compound, space group, case, method, remark, result
MgY₂Te₄, C2/m, -, rSCAN, -, hole eff. mass (directional harmonic avg.) 0.391 m_e
AuSb, Fm-3m, "(110) surface, 10.0 Å film", r²SCAN, -, N(E) within ~0.2 eV of EF 0.633 states/eV per atom
Sc₂Ag₃, I4/mmm, -, r²SCAN, -, compression modulus 93 GPa
Ti3Cu4Si2, P-62m, "(10-10) surface, 10.5 Å film", vdW-DF3-opt2, -, vacuum work function 3.92 eV
Mn₄Fe₃RuNi₄Ga₄, P4̄3m, -, GGA-PBEsol, -, cell volume per atom 11.7 A^3/atom
TlAuI₆, C2/m, "(110) slab, film 12.9 angstroms in thickness", optB88-vdW, -, electron affinity 5.21 eV
La4SnSb2, I-42d, "In substituting for Sn, 1 in 4", HSE, -, N(E) within ~0.4 eV of EF 0.743 states/eV per atom
GeSi5, Pmm2, -, GFN1-xTB (tight binding), -, calculated widest gap in the density of states around EF 0.257 eV; calculated E_LUMO − E_HOMO 0.257 eV
Ta₅Cr, Cmmm, "(100) slab, film 9.2 angstroms in thickness", r2SCAN+rVV10, -, vacuum work function 4.88 eV
Ru₂Rh₃Pt₄, C2/m, -, r²SCAN, -, cell volume per atom 14.4 A^3/atom
VPt3, Pm-3m, "Re substituting for Pt, 1 in 24", r²SCAN, doubtful, N(E) within ~0.4 eV of EF 0.879 states/eV per atom; spin polarisation near the Fermi level 56.33 %; total magnetization of the cell 10.29 μB; maximum atom-resolved spin moment 1.700 μB
Rb₂CuCl₂Br₂, Cmce, "(110) slab, film 9.8 angstroms in thickness", HSE, doubtful, total magnetic moment per atom 0.14 μB per atom
MgYPt₂Si₂, P3̄m1, -, r2SCAN+SOC, -, cell volume per atom 17.4 A^3/atom
Cd₃Se₂Te, P31m, "Sb_{Cd} (next to 4 Se), substituted fraction x = 1/18", GGA-PBEsol, -, ΔE_sub 2.13 eV
CsCl-type ZrZn, -, "Ga_{Zn}, substituted fraction x = 1/16", r²SCAN, -, a 3.325 Å; mean dopant–neighbour distance over the 8 closest atoms 2.883 Å; change in average atomic volume 0.128 %
Sr₂MgSb₂, Cmc2₁, -, GGA-PBEsol, -, enthalpy of formation -0.94 eV per atom
HfV₆Sn₆, P6/mmm, "(101̄1) slab, film 12.4 angstroms in thickness", r²SCAN, -, mean NN distance 2.661 Å; slab thickness between the outermost nuclei 11.42 Å; min. internuclear distance 2.358 Å
SnTi₂Se₆, P3̄1m, -, rev-vdW-DF2, -, enthalpy of formation -0.82 eV per atom
TaIr₄Al₅, P4/mmm, "In_{Al} (site 2 of 3), substituted fraction x = 1/20", r2SCAN+SOC, -, N(E) within ~0.4 eV of EF 0.246 states/eV per atom
Pd₂Au₅Zn, Pbam, "Pt_{Au} (site 3 of 3), substituted fraction x = 1/20", GGA-PBEsol, -, ΔE_sub 0.19 eV
MgTi₂C, R3m, "(112̄0) slab, film 4.6 angstroms in thickness", r²SCAN, -, surface energy 2.16 J m-2
HfTi₅AlC₃, R3m, "Ti_{Al}×, 40-atom host supercell", GGA-PBEsol, -, N(E) within ~0.4 eV of EF 0.613 states/eV per atom
tetradymite-type Sb₂SeTe₂, R3̄m, "Mn_{Sb}, substituted fraction x = 1/14", HSE06+D3(BJ), -, total magnetization of the cell 4 μB; maximum atom-resolved spin moment 4.502 μB
Au₂Bi₃, P6₃/mmc, "(0001) slab, film 6.7 angstroms in thickness", DFT-LDA, doubtful: it includes the strain energy of another functional's geometry, surface energy 0.73 J m-2